Computed values

At the hybrid DFT (HSE06) level, Rb2U3ZrO12 (#166) shows a calculated minimum vertical gap between the valence and conduction bands of 3.78 eV, a calculated band gap including spin-orbit coupling of 3.21 eV and a calculated SOC-corrected minimum direct gap of 3.27 eV.
At the r²SCAN+U level, Rb2KUCl6 (#12) shows a calculated minimum vertical gap between the valence and conduction bands of 2.35 eV and a calculated band gap including spin-orbit coupling of 2.09 eV.
According to hybrid DFT (HSE06), Rb3YSb2O6 (#164) has a calculated minimum vertical gap between the valence and conduction bands of 4.19 eV, a calculated band gap including spin-orbit coupling of 3.86 eV and a calculated SOC-corrected minimum direct gap of 4.13 eV.
At the hybrid DFT (HSE06) level, SrNp4O12 (C2/m) shows a calculated minimum vertical gap between the valence and conduction bands of 2.03 eV.